According to DFT (r2SCAN), LaMgFe4 [F-43m] has a ΔE_f of 0.18 eV atom⁻¹.

At the DFT (r2SCAN) level, KBiTe₂O₈ [C2/c] shows an atomic volume of 14.0 Å3/atom.

At the r2SCAN+U+rVV10 level, NiPt₂F₁₁ [Ibam] shows a Drude plasma frequency of 0.68 eV, a v_F,rms of 0.56 ×10⁵ m/s, a product of resistivity and mean free path of 66.5 ×10⁻¹⁶ Ω m², a minimum unscreened plasma frequency of 0.53 eV, a ħω_p (max) of 0.77 eV and a ρλ along the most favorable axis of 54.1 ×10⁻¹⁶ Ω m².

According to hybrid DFT (HSE06), RuRh2Pt [P4/mmm] has a theoretical E_gap of 0.00 eV.

According to DFT (r2SCAN), AgRuCl₆ [R3̄] has an average Ag Bader charge of 0.75 e, an average Ru Bader charge of 1.53 e and an average Cl Bader charge of -0.38 e.

At the r2SCAN+rVV10 level, Ba₆RhO₂ [P1̄] shows a ΔE_f of -1.26 eV atom⁻¹.

At the DFT (r2SCAN) level, YSc₇ [Fm3̄m] shows an atomic volume of 26.3 Å3/atom.

At the DFT (r2SCAN) level, Hf₂ON₂ [P1] shows a minimum Hf–N interatomic distance of 2.06 Å and a minimum Hf–O interatomic distance of 2.11 Å.

At the hybrid DFT (HSE06) level, Tl₃Mo₁₀O₃₀ [C2/m] shows a max. abs. magnetic moment per Mo atom (within atomic spheres) of 0.17 μB.

According to r2SCAN+rVV10, KTlTeCl₆ [P3̄1c] has a V_zz at the K nucleus of 1.14 ×10²¹ V/m², a η_Q(K) of 0.00, an absolute value of eQV_zz/h at the potassium nucleus of 1.66 MHz, a max. NQR freq. (K) of 0.832 MHz, a V_zz at the Tl nucleus of 4.86 ×10²¹ V/m² and a η_Q(Tl) of 0.00.

At the DFT (r2SCAN) level, Mg₅Pt₂Ag [Pbam] shows a n(Pt 5d) per atom summed over filled states of 9.5, a centre of gravity of the occupied Pt 5d states with respect to the Fermi energy of -3.17 eV, a n(Ag 4d) per atom summed over filled states of 9.9 and a centre of gravity of the occupied Ag 4d states with respect to the Fermi energy of -5.70 eV.

According to DFT (r2SCAN), Tl₂Cr₂AsS₆ [C2/m] has a mean Bader atomic volume of thallium of 29.6 Å³, a mean Bader atomic volume of chromium of 9.7 Å³, a mean Bader atomic volume of arsenic of 13.7 Å³ and a mean Bader atomic volume of sulfur of 24.7 Å³.